First-principles data

[r2SCAN+rVV10] amorphous La21.4Si15.5O63.1 (remark: a learned potential made the glass; this method failed its lab check; its conductivities tend to be low): κ_AF at 100 K = 0.360 W m-1 K-1, κ_AF at 150 K = 0.467 W m-1 K-1, κ_AF at 200 K = 0.539 W m-1 K-1, κ_AF at 250 K = 0.589 W m-1 K-1, κ_AF at 400 K = 0.671 W m-1 K-1, κ_AF at 500 K = 0.698 W m-1 K-1